Task: estimate the revPBE+D3(BJ) result for the (001) surface plane of Ag2CuAl2 (Immm) (d_slab = 13.6 Å) (remark: doubtful).
Answer: density of states within about 0.2 eV of the Fermi energy 0.483 states/eV per atom

Task: estimate the r2SCAN result for a vanadium atom occupying a Mo lattice site in spinel Na2MoO4 (1 of 8 replaced).
Answer: lattice parameter along the a axis 9.053 Å, doped-site bond distance d_avg, averaged over the 4 nearest neighbours 1.716 Å and volumetric strain based on volume per atom -0.459 %

Task: estimate the PET-OMat-S (machine-learned potential) result for a 2D sheet of MoReSe4 (C2/m) (number of layers: 1) (remark: doubtful: it includes the strain energy of another functional's geometry).
Answer: E_f -0.42 eV/atom

Task: estimate the EAM (force field) result for the (111) surface plane of Cu3Au-type Ag3Au (d_slab = 9.4 Å).
Answer: γ_surf 0.94 J m-2

Task: estimate the r2SCAN result for Al4NAs2P (Pmm2).
Answer: lattice parameter along the a axis 3.767 Å, cell parameter along the b axis 3.763 Å, c 10.36 Å, calculated density 3.425 g/cc, avg. NN distance rNN 2.251 Å and P–neighbour distance averaged over the 4 closest atoms 2.340 Å

Task: estimate the r2SCAN result for the (010) surface plane of IrNiGe2 (P21/m) (d_slab = 5.4 Å).
Answer: work function Φ 4.80 eV

Task: estimate the WC result for t-LaVO4.
Answer: computed minimum direct band gap 2.987 eV

Q: What does HSEsol give for a 2D sheet of ZrTiSeS5 (remark: doubtful)?
A: The ionisation energy is 6.31 eV.

Q: What does r2SCAN give for the (010) surface plane of alpha-V2O5 (Pmmn) (d_slab = 17.3 Å) (remark: doubtful: it includes the strain energy of another functional's geometry)?
A: The γ_surf is 0.74 J m-2.

Q: What does PBE give for the (101) surface of CuO (P42/mmc) (10.1 Å film)?
A: The computed energy band gap is 0.00 eV.

Task: estimate the LDA result for Hg2Zn3SeTe4 (Imm2).
Answer: lattice parameter along the a axis 4.305 Å, cell parameter along the b axis 4.323 Å, c 30.52 Å, calculated density 6.941 g/cc, avg. NN distance rNN 2.614 Å and minimum distance between any two atoms 2.474 Å

Task: estimate the PBE result for RuNi2Si6 (Immm).
Answer: B0 154 GPa

Q: What does LDA give for a 2D sheet of MnZnBr4 (P2/m) (2L)?
A: The ionisation energy is 6.01 eV.

Q: What does vdW-DF give for the (100) surface plane of Ge3Si (C2/m) (6.5-Å-thick slab passivated with hydrogen)?
A: The ionisation energy is 4.83 eV.

Task: estimate the PBEsol result for a neutral Mg-on-Zn antisite in MgZn4O5 (I-4) (30-atom cell).
Answer: average outward displacement of the defect's nearest neighbors -0.009 Å and maximum host-atom displacement 0.016 Å

Task: estimate the revTPSS result for the (100) surface plane of CsCNS (Pnma) (d_slab = 15.9 Å).
Answer: ionisation energy 5.57 eV